First-principles data

Crystal  Symmetry  System  Theory  Result
Zn8S6TeSe  Pm  -  PBEsol  minimum optical phonon frequency ω$_{min}$ at the Γ point (imaginary modes negative) 55.84 cm-1; average electronic part of the relative permittivity 6.581; mean long-wavelength refractive index 2.565
KSbSe$_{2}$  R$\bar{3}$m  -  PET-OMat-S+D3(BJ) (machine-learned potential)  minimum optical phonon frequency ω$_{min}$ at the Γ point (imaginary modes negative) 68.81 cm-1; mean κ$_{lat}$ (T = 300 K) 1.595 W/(m K); lattice contribution to the thermal conductivity normal to the c axis at room temperature 1.717 W/(m K); c-axis phonon thermal conductivity κ$_{ph}$ at room temperature 1.351 W/(m K); average κ$_{L}$ at room temperature (isotopically pure) 1.601 W/(m K)
Sb2S2Te  R3m  -  LDA  minimum optical phonon frequency ω$_{min}$ at the Γ point (imaginary modes negative) 51.24 cm-1
TiCu2Ni2  I4/mmm  -  MACE-MPA-0 (machine-learned potential)  minimum optical phonon frequency ω$_{min}$ at the Γ point (imaginary modes negative) 131.6 cm-1
Ga2AlP2As  P-3m1  at 4.5 GPa  MACE-MPA-0 (machine-learned potential)  minimum optical phonon frequency ω$_{min}$ at the Γ point (imaginary modes negative) 100.1 cm-1
BiCuO$_{4}$  Cmmm  +1% isotropic strain within the (001) plane  r²SCAN  minimum optical phonon frequency ω$_{min}$ at the Γ point (imaginary modes negative) 127.4 cm-1
GeSiC  Imm2  uniaxially strained by -3% along [100]  GFN1-xTB (tight binding)  minimum optical phonon frequency ω$_{min}$ at the Γ point (imaginary modes negative) 91.52 cm-1
ordered Sn$_{0.6}$Si$_{0.3}$Ge$_{0.1}$  R3m  uniaxially strained by +1% along [11$\bar{2}$0]  r²SCAN  minimum optical phonon frequency ω$_{min}$ at the Γ point (imaginary modes negative) 32.19 cm-1
Sr2Ga2Al2TeS7  Cm  -  r²SCAN  minimum optical phonon frequency ω$_{min}$ at the Γ point (imaginary modes negative) 48.43 cm-1; average electronic part of the relative permittivity 4.746; mean long-wavelength refractive index 2.179
ZrWCoSi2  I-4m2  -1.5% biaxial strain in the (110) plane  HSE06  minimum optical phonon frequency ω$_{min}$ at the Γ point (imaginary modes negative) 125.6 cm-1
MgSc2Hf  P4/mmm  -  PBEsol  minimum optical phonon frequency ω$_{min}$ at the Γ point (imaginary modes negative) 131.7 cm-1; phonon contribution to the basal-plane electrical resistivity at room temperature 44.05 micro-ohm cm; phonon contribution to the c-axis resistivity at room temperature 125.9 micro-ohm cm; electron-phonon mass enhancement parameter λ 0.542; mean free path of electrons at room temperature 4.433 nm
In4As3Sb  P-4m2  -  r²SCAN  minimum optical phonon frequency ω$_{min}$ at the Γ point (imaginary modes negative) 40.72 cm-1; mean κ$_{lat}$ (T = 300 K) 13.37 W/(m K); lattice contribution to the thermal conductivity normal to the c axis at room temperature 14.33 W/(m K); c-axis phonon thermal conductivity κ$_{ph}$ at room temperature 11.46 W/(m K); average κ$_{L}$ at room temperature (isotopically pure) 13.41 W/(m K)
NbNi$_{2}$Si$_{2}$  I4/mmm  -  HSEsol  minimum optical phonon frequency ω$_{min}$ at the Γ point (imaginary modes negative) 168.2 cm-1
Ca$_{2}$AgAs  Fm$\bar{3}$m  -  PBEsol  minimum optical phonon frequency ω$_{min}$ at the Γ point (imaginary modes negative) 75.27 cm-1
V$_{3}$PtN  Pmmm  -  MACE-MPA-0 (machine-learned potential)  minimum optical phonon frequency ω$_{min}$ at the Γ point (imaginary modes negative) 77.46 cm-1
YAgNi  Imma  -  MACE-MPA-0 (machine-learned potential)  minimum optical phonon frequency ω$_{min}$ at the Γ point (imaginary modes negative) 32.52 cm-1
A15 Mo3Sn  Pm-3n  -1.6% biaxial strain in the (110) plane  r²SCAN  minimum optical phonon frequency ω$_{min}$ at the Γ point (imaginary modes negative) 104.8 cm-1
Li$_{2}$GaRhO$_{4}$  P2/m  -  SevenNet-0 (machine-learned potential)  minimum optical phonon frequency ω$_{min}$ at the Γ point (imaginary modes negative) 118.1 cm-1
Ca$_{2}$Au  Cmce  uniaxially strained by +0.5% along [100]  PET-OMat-S (machine-learned potential)  minimum optical phonon frequency ω$_{min}$ at the Γ point (imaginary modes negative) 10.79 cm-1
AuSnSb  P3m1  -  vdW-DF-cx  minimum optical phonon frequency ω$_{min}$ at the Γ point (imaginary modes negative) 96.81 cm-1
Mo$_{2}$CuRuNi$_{2}$Ga$_{2}$  C222  -  PBEsol  minimum optical phonon frequency ω$_{min}$ at the Γ point (imaginary modes negative) 57.30 cm-1
ScGe  Cmcm  -  PET-OMat-S (machine-learned potential)  minimum optical phonon frequency ω$_{min}$ at the Γ point (imaginary modes negative) 107.2 cm-1
In$_{3}$AuP$_{4}$  I$\bar{4}$2m  -  HSE06  minimum optical phonon frequency ω$_{min}$ at the Γ point (imaginary modes negative) 54.93 cm-1
ZrTaSnSe$_{6}$  P3m1  -  r²SCAN+D3(BJ)  minimum optical phonon frequency ω$_{min}$ at the Γ point (imaginary modes negative) 19.68 cm-1
TaN$_{2}$F$_{4}$  P$\bar{1}$  constrained to the VN$_{2}$F$_{4}$ lattice  rVV10  minimum optical phonon frequency ω$_{min}$ at the Γ point (imaginary modes negative) 38.80 cm-1
HfIn$_{2}$Ga  I$\bar{4}$m2  constrained to the HfIn$_{2}$Al lattice  PBEsol  minimum optical phonon frequency ω$_{min}$ at the Γ point (imaginary modes negative) 57.61 cm-1
RuNiSi$_{2}$  Cm  -  MACE-MPA-0 (machine-learned potential)  minimum optical phonon frequency ω$_{min}$ at the Γ point (imaginary modes negative) 106.9 cm-1
RbAcTe$_{2}$  P6$_{3}$/mmc  constrained to the CsAcTe$_{2}$ lattice  PBEsol  minimum optical phonon frequency ω$_{min}$ at the Γ point (imaginary modes negative) 18.56 cm-1; average electronic part of the relative permittivity 5.658; mean long-wavelength refractive index 2.379; extraordinary minus ordinary refractive index -0.305
ZrNi$_{2}$Si$_{2}$  I4/mmm  -1.2% isotropic strain within the (001) plane  r²SCAN  minimum optical phonon frequency ω$_{min}$ at the Γ point (imaginary modes negative) 176.0 cm-1
Na$_{2}$AgRhCl$_{6}$  R3  -  PBEsol  minimum optical phonon frequency ω$_{min}$ at the Γ point (imaginary modes negative) 38.77 cm-1
Ti$_{2}$WPd  P4/mmm  -  MACE-MPA-0 (machine-learned potential)  minimum optical phonon frequency ω$_{min}$ at the Γ point (imaginary modes negative) 113.1 cm-1
CdGa$_{2}$PbAs$_{4}$  I$\bar{4}$2m  -  r²SCAN  minimum optical phonon frequency ω$_{min}$ at the Γ point (imaginary modes negative) 54.62 cm-1